Computed values

At the DFT-r2SCAN level, NbCoP [P21/m] shows an electrons per atom (filled shells, Nb 4d) of 4.5, a band centre from the Fermi level (filled shells, Nb 4d) of -3.47 eV, an electrons per atom (filled shells, Co 3d) of 7.9, a band centre from the Fermi level (filled shells, Co 3d) of -2.33 eV, an electrons per atom (filled shells, P 3p) of 3.6 and a band centre from the Fermi level (filled shells, P 3p) of -5.73 eV.

According to DFT-r2SCAN, β-AlLuB<sub>4</sub> has an electrons per atom (filled shells, Lu 5d) of 2.2, a band centre from the Fermi level (filled shells, Lu 5d) of -4.72 eV, an electrons per atom (filled shells, Lu 4f) of 14, a band centre from the Fermi level (filled shells, Lu 4f) of -4.96 eV, an electrons per atom (filled shells, Al 3p) of 1.5 and a band centre from the Fermi level (filled shells, Al 3p) of -7.21 eV.

At the DFT-r2SCAN level, Ga<sub>3</sub>Ti<sub>4</sub> [#191] shows an electrons per atom (filled shells, Ti 3d) of 2.9, a band centre from the Fermi level (filled shells, Ti 3d) of -1.27 eV, an electrons per atom (filled shells, Ga 4s) of 1.0, a band centre from the Fermi level (filled shells, Ga 4s) of -7.16 eV, an electrons per atom (filled shells, Ga 4p) of 2.5 and a band centre from the Fermi level (filled shells, Ga 4p) of -3.52 eV.

At the DFT-r2SCAN level, ZrHfSi [#189] shows an electrons per atom (filled shells, Hf 5d) of 3.1, a band centre from the Fermi level (filled shells, Hf 5d) of -1.79 eV, an electrons per atom (filled shells, Zr 4d) of 3.1, a band centre from the Fermi level (filled shells, Zr 4d) of -1.49 eV, an electrons per atom (filled shells, Si 3p) of 3.0 and a band centre from the Fermi level (filled shells, Si 3p) of -2.72 eV.